harmonic transition-state theory on rev-vdW-DF2 gives the reaction Cu(dmap)2* → Cu(CH3N(CH3)CH2CH(CH2)O)(dmap)* + H* on Al-terminated θ-CuAl2(001) precovered with 21.9 Cu per nm² (1.83 nm² cell, dmap: 1-dimethylamino-2-propoxide) (remark: this method missed its lab check on clean surfaces' barriers; the surface itself rearranges; a bond is so stretched that an adsorbate may be little more than its pieces; the layer has a lower arrangement that the search missed; the layer is metastable; may be too fast, as any rise to the separated fragments isn't counted) a log10 of the forward rate constant in s⁻¹ (200 °C) of -4.5, a log10 of the forward rate constant in s⁻¹ (300 °C) of -1.5 and a log10 of the forward rate constant in s⁻¹ (400 °C) of 0.6. harmonic transition-state theory on rev-vdW-DF2 gives the reaction Ru(chd)(CO)2* → Ru(chd)(CO)* + CO* on Al/Ru-terminated RuAl(110) (chd: 1,3-cyclohexadiene) (remark: this method missed its lab check on barriers; no saddle was found on the path) a log10 of the forward rate constant in s⁻¹ (200 °C) of 11.8, a log10 of the forward rate constant in s⁻¹ (300 °C) of 12.2, a log10 of the forward rate constant in s⁻¹ (400 °C) of 12.4 and a log10 of the backward rate constant in s⁻¹ (300 °C, per site at unit coverages) of 9.6. harmonic transition-state theory on r2SCAN+rVV10//rev-vdW-DF2 gives the fragmentation of surface-bound CH3N(CH3)CH2CH into N(CH3)2 and CH2CH adsorbates on NiSi(010) (Ni and Si in the terminating layer, unit cell edges b < a < c) (remark: the same calculation in rev-vdW-DF2 missed its lab check on barriers) a log10 of the forward rate constant in s⁻¹ (200 °C) of 5.0, a log10 of the forward rate constant in s⁻¹ (300 °C) of 6.7, a log10 of the forward rate constant in s⁻¹ (400 °C) of 7.8 and a log10 of the backward rate constant in s⁻¹ (300 °C, per site at unit coverages) of -0.1. harmonic transition-state theory on RPBE//rev-vdW-DF2 gives the reaction Ir(C2H4)2(acac)* → Ir(C2H4)2* + acac* on Ir(211) precovered with 7.7 NH per nm² (1.82 nm² cell, acac: acetylacetonate) (remark: the barrier may be far too high, as the path may not begin at the reactant's lowest pose; DFT didn't follow the whole path; may be too fast, as any rise to the separated fragments isn't counted; the reactant is unbound in this method, so this means little) a log10 of the forward rate constant in s⁻¹ (200 °C) of -13.2, a log10 of the forward rate constant in s⁻¹ (300 °C) of -9.0 and a log10 of the forward rate constant in s⁻¹ (400 °C) of -6.0. harmonic transition-state theory on optB88-vdW//rev-vdW-DF2 gives the reaction CH3CH(CH3)NCH* → CH3C(CH3)NCH* + H* on Al-terminated NiAl(100) (remark: the same calculation in rev-vdW-DF2 missed its lab check on barriers) a log10 of the forward rate constant in s⁻¹ (200 °C) of 3.0, a log10 of the forward rate constant in s⁻¹ (300 °C) of 4.8, a log10 of the forward rate constant in s⁻¹ (400 °C) of 6.0 and a log10 of the backward rate constant in s⁻¹ (300 °C, per site at unit coverages) of 7.4. harmonic transition-state theory on r2SCAN+rVV10//rev-vdW-DF2 gives the reaction H2* → 2 H* on Si-terminated Mo3Si(110) precovered with 17.7 H per nm² (1.35 nm² cell) (remark: the same calculation in rev-vdW-DF2 missed its lab check on clean surfaces' barriers; an adsorbed state may be short-lived; the layer rearranges into a higher form than its reference, and a lower one may exist; the search may have missed a lower arrangement of the layer) a log10 of the forward rate constant in s⁻¹ (200 °C) of 8.1, a log10 of the forward rate constant in s⁻¹ (300 °C) of 8.9 and a log10 of the forward rate constant in s⁻¹ (400 °C) of 9.5. harmonic transition-state theory on RPBE//rev-vdW-DF2 gives the reaction H2* → 2 H* on Si-terminated TaSi2(10-12) precovered with 5.2 Cl per nm² (1.53 nm² cell) a log10 of the forward rate constant in s⁻¹ (200 °C) of 8.3, a log10 of the forward rate constant in s⁻¹ (300 °C) of 8.5, a log10 of the forward rate constant in s⁻¹ (400 °C) of 8.7, a log10 of the backward rate constant in s⁻¹ (300 °C, per site at unit coverages) of 8.2 and a log10 of the reaction probability per collision from the gas (300 °C, if the layer doesn't block it) of -3.6. harmonic transition-state theory on optB88-vdW//rev-vdW-DF2 gives the reaction ZrHI3* + H* → ZrI3* + H2* on Al-terminated D023-ZrAl3(110) (remark: the same calculation in rev-vdW-DF2 missed its lab check on barriers; the saddle is only one stage's, and another may be higher; a lower path, on which other bonds change too, may exist; DFT didn't follow the whole path) a log10 of the forward rate constant in s⁻¹ (200 °C, per site at unit coverages) of 2.3, a log10 of the forward rate constant in s⁻¹ (300 °C, per site at unit coverages) of 4.5, a log10 of the forward rate constant in s⁻¹ (400 °C, per site at unit coverages) of 6.1 and a log10 of the backward rate constant in s⁻¹ (300 °C, per site at unit coverages) of 9.1. harmonic transition-state theory on RPBE//rev-vdW-DF2 predicts that W(cyclo-CCHCHCHCHCH)* → W* + cyclo-CCHCHCHCHCH* on W(110) (remark: an adsorbate's ring lies on the surface, and has nearly left its metal) has a log10 of the forward rate constant in s⁻¹ (200 °C) of 4.8, a log10 of the forward rate constant in s⁻¹ (300 °C) of 6.3 and a log10 of the forward rate constant in s⁻¹ (400 °C) of 7.3. harmonic transition-state theory on RPBE//rev-vdW-DF2 gives the decomposition of ScI3* to ScI2* + I* over Al/Sc-terminated Al3Sc(111) in the presence of coadsorbed CH3 (8.6 nm⁻²) (1.16 nm² surface supercell) (remark: may be too fast, as any rise to the separated fragments isn't counted) a log10 of the forward rate constant in s⁻¹ (200 °C) of -11.7, a log10 of the forward rate constant in s⁻¹ (300 °C) of -7.5, a log10 of the forward rate constant in s⁻¹ (400 °C) of -4.5 and a log10 of the reaction probability per collision from the gas (300 °C, if the layer doesn't block it) of -21.5. harmonic transition-state theory on rev-vdW-DF2 predicts that the reaction HCOOH* → HCO* + OH* on Rh(211) precovered with 1.7 acac per nm² (1.78 nm² cell, acac: acetylacetonate) (remark: this method missed its lab check on clean surfaces' barriers) has a log10 of the forward rate constant in s⁻¹ (200 °C) of 7.1, a log10 of the forward rate constant in s⁻¹ (300 °C) of 7.9, a log10 of the forward rate constant in s⁻¹ (400 °C) of 8.5 and a log10 of the backward rate constant in s⁻¹ (300 °C, per site at unit coverages) of 2.9. harmonic transition-state theory on rev-vdW-DF2 predicts that the reaction Ru(PhEt)(chd)* + O* → Ru(PhEt)* + cyclo[CH(O)CH2CH2CHCHCH]* on Ru(10-15) (PhEt: ethylbenzene, chd: 1,3-cyclohexadiene) (remark: this method missed its lab check on barriers; a bond is so stretched that an adsorbate may be little more than its pieces; an adsorbate's ring lies on the surface, and has nearly left its metal; the saddle is only one stage's, and another may be higher; the barrier may be too low, as DFT didn't follow the whole path; the barrier may be far too high, as the path may not begin at the reactant's lowest pose; the path may not begin at the reactant's pose; DFT didn't follow the whole path; the saddle is mainly another motion than the bond's breaking) has a log10 of the forward rate constant in s⁻¹ (200 °C, per site at unit coverages) of -17.0, a log10 of the forward rate constant in s⁻¹ (300 °C, per site at unit coverages) of -11.9 and a log10 of the forward rate constant in s⁻¹ (400 °C, per site at unit coverages) of -8.3. harmonic transition-state theory on r2SCAN+rVV10//rev-vdW-DF2 gives the reaction Hf(cyclo[CCHCHCHCH])Cp(NH)Cl* → Hf(cyclo[CCHCHCHCH])CpCl* + NH* on Hf/N-terminated HfN(100) (remark: the same calculation in rev-vdW-DF2 missed its lab check on barriers) a log10 of the forward rate constant in s⁻¹ (200 °C) of -3.8, a log10 of the forward rate constant in s⁻¹ (300 °C) of -0.9, a log10 of the forward rate constant in s⁻¹ (400 °C) of 1.1 and a log10 of the backward rate constant in s⁻¹ (300 °C, per site at unit coverages) of 7.7. harmonic transition-state theory on optB88-vdW//rev-vdW-DF2 gives the reaction Mo(CH3C(CH2)(CH3)N)((CH3)3CN)(N(CH3)2)2* → Mo((CH3)3CN)(N(CH3)2)2* + CH3C(CH2)(CH3)N* on Si-terminated Mo5Si3(110) (remark: the same calculation in rev-vdW-DF2 missed its lab check on barriers) a log10 of the forward rate constant in s⁻¹ (200 °C) of 5.0, a log10 of the forward rate constant in s⁻¹ (300 °C) of 6.8, a log10 of the forward rate constant in s⁻¹ (400 °C) of 8.2 and a log10 of the backward rate constant in s⁻¹ (300 °C, per site at unit coverages) of -5.0. harmonic transition-state theory on r2SCAN+rVV10//rev-vdW-DF2 gives Ta(CH3)2(NH2)Cl2* dissociation into Ta(CH3)2Cl2* + NH2* on the nitrogen-terminated (10-11) surface of ε-TaN (remark: the same calculation in rev-vdW-DF2 missed its lab check on barriers; a bond is so stretched that an adsorbate may be little more than its pieces) a log10 of the forward rate constant in s⁻¹ (200 °C) of 9.6, a log10 of the forward rate constant in s⁻¹ (300 °C) of 10.3 and a log10 of the forward rate constant in s⁻¹ (400 °C) of 10.7. harmonic transition-state theory on RPBE//rev-vdW-DF2 gives the reaction Si3H8* → SiH3SiH2SiH2* + H* on Ni-terminated δ-Ni2Si(100) (axes b < a < c) precovered with 2.9 CH2CHCH2 per nm² (1.05 nm² surface supercell) (remark: the layer rearranges into a higher form than its reference, and a lower one may exist; an adsorbate has partly split; it may split as it lands) a log10 of the forward rate constant in s⁻¹ (200 °C) of 9.6, a log10 of the forward rate constant in s⁻¹ (300 °C) of 10.2 and a log10 of the forward rate constant in s⁻¹ (400 °C) of 10.7.